Computed values

1. In2Ga6AsPSb6 [Imm2]: r2SCAN meta-GGA energy of mixing from InGa3PSb3 and InGa3AsSb3 in the Amm2 structure 0.353 meV/atom